Computed values

We ran DFT-LDA on Mg3S2Te [P3m1, no. 156] and found that its electron effective mass is 0.23 m_e.
When Sn2GeSiO8 [Pm] (+1% biaxial strain in the (001) plane) is calculated with DFT (PBE), the electron effective mass is 0.21 m_e.
When In2Ga2AlP5 [R3m, no. 160] (biaxially strained by -3.6% in the (0001) plane) is calculated with r2SCAN+rVV10, the electron effective mass is 0.35 m_e.
We ran PW91 on ordered Ga0.5Al0.5N [Pmn21, no. 31] and found that its electron effective mass is 0.26 m_e.
We ran DFT (PBE) on LuBiTa2Se8 [Cm, no. 8] and found that its electron effective mass is 0.37 m_e.
When Sr2HfTiO6 [Amm2, no. 38] (-1.2% [100] uniaxial strain) is calculated with DFT (r2SCAN), the electron effective mass is 2.04 m_e.
We ran r2SCAN+rVV10 on ordered In0.25Ga0.75S [P3m1, no. 156] (biaxially strained by +2% in the (0001) plane) and found that its electron effective mass is 0.19 m_e.
We ran DFT (PBE) on GaAlSe3 [Pmn21, no. 31] and found that its electron effective mass is 0.18 m_e.
When ordered Sn0.375Si0.625 [C2/c, no. 15] (-2.4% [100] uniaxial strain) is calculated with DFT (PBE) (remark: doubtful), the electron effective mass is 0.14 m_e.
We ran r2SCAN+rVV10 on ordered W0.5Mo0.5O2 [P-6m2, no. 187] and found that its electron effective mass is 0.63 m_e.
We ran r2SCAN+rVV10 on LiInO2 [I41/amd] (+3% biaxial strain in the (001) plane, other dimensions held) and found that its electron effective mass is 0.30 m_e.
When AlVO4 [I-4m2, no. 119] (biaxially strained by +0.5% in the (100) plane) is calculated with DFT (PBEsol) (remark: doubtful), the electron effective mass is 0.43 m_e.
We ran DFT (PBEsol) on SrBiSbO6 [P312, no. 149] and found that its electron effective mass is 0.43 m_e.
We ran DFT (PBEsol) on Ag2CO3 [P21/m, no. 11] (-2.4% [010] uniaxial strain, lateral dimensions fixed) and found that its electron effective mass is 0.84 m_e.
We ran DFT (PBE) on Cd2SSe [Cm] (+1% biaxial strain in the (100) plane) and found that its electron effective mass is 0.08 m_e.
When Li7TaO6 [R3] is calculated with DFT (PBE) (remark: doubtful), the electron effective mass is 2.52 m_e.
When HfGe3Si2N8 [Pm] is calculated with DFT-LDA, the electron effective mass is 0.36 m_e.
When HgZnSn2O6 [R3, no. 146] (biaxially strained by +1.2% in the (0001) plane) is calculated with TASK, the electron effective mass is 0.20 m_e.
When baddeleyite-type NbNO [P21/c, no. 14] is calculated with DFT (PBE), the electron effective mass is 0.98 m_e.
We ran GFN1-xTB (tight binding) on TiO2-II (biaxially strained by +3% in the (010) plane) (remark: doubtful) and found that its electron effective mass is 3.08 m_e. When unstrained TiO2 (anatase, I41/amd) is measured, the electron mass is 1 m_e (approximate).
When Mg3Zn3Ga4N8 [C2, no. 5] is calculated with DFT (r2SCAN), the electron effective mass is 0.16 m_e.
When Sr2CaTi3O9 [P4/mmm] (at 1.5 GPa) is calculated with LAK, the electron effective mass is 0.62 m_e.
We ran DFT (PBE) on ScPb2TaO6 [Pmm2, no. 25] (-3% [100] uniaxial strain) and found that its electron effective mass is 0.37 m_e.
When ordered Sn1.5Ge1.5N4 [Pm, no. 6] is calculated with DFT (PBE), the electron effective mass is 0.14 m_e.
We ran LAK on Y3Sc4InN8 [Pm, no. 6] (remark: doubtful) and found that its electron effective mass is 0.33 m_e.
When HfZr3O8 [I-42m] (at 3 GPa) is calculated with DFT (PBE), the electron effective mass is 0.79 m_e.
We ran r2SCAN+D3(BJ) on demicheleite-(I) (BiSI) (-4.5% [100] uniaxial strain) and found that its electron effective mass is 0.37 m_e.
When KTaO3 [Pm-3m] (-4.5% uniaxial strain along [111], other dimensions held) is calculated with DFT (r2SCAN) (remark: doubtful: the result may have an error that comes from the set-up or the analysis), the electron effective mass is 0.41 m_e. As measured, KTaO3 (Pm-3m) has an electron mass of 0.5 m_e (density-of-states, degenerate n-type, Schottky barrier tunnelling).
We ran DFT (PBE) on CdHgBeTe3 [P3m1] (+1.5% uniaxial strain along [1-100]) and found that its electron effective mass is 0.05 m_e.
When α-cristobalite-like CO2 [P41212, no. 92] (biaxially strained by -1.2% in the (001) plane) is calculated with DFT (PBEsol), the electron effective mass is 0.88 m_e.
We ran GFN1-xTB (tight binding) on SiC3 [Imm2, no. 44] (+3% [100] uniaxial strain, lateral dimensions fixed) and found that its electron effective mass is 0.73 m_e.
When Hf2TiSiO8 [I-4m2, no. 119] (sheared by +2.4% between the [110] and [001] axes) is calculated with DFT (PBEsol), the electron effective mass is 1.68 m_e.